S on O's site near the interface of amorphous HfO2 on monolayer MoS2, 1.4 Å into the amorphous HfO2 from interface 2, at a site bonded to 3 Hf / HISS (remark: one site in one model; includes a wider rearrangement of the stack; not converged with the cell's size; an unsure charge correction; its depth differs with its charge; the same calculation in HSE06 missed its lab check) / ε(+6/+4) − E_VBM (monolayer MoS2): 0.20 eV
O vacancy plus H close to the interface between amorphous SiO2 and a MoS2 monolayer, within non-crystalline SiO2, 1.8 Å from interface no. 1 / HSE06+D3(BJ) (remark: one site in one model; one charge is only metastable; the passivant doesn't stay bonded at the defect; includes a wider rearrangement of the stack; this method missed its lab check) / ε(+2/+1) − E_VBM (monolayer MoS2): -1.93 eV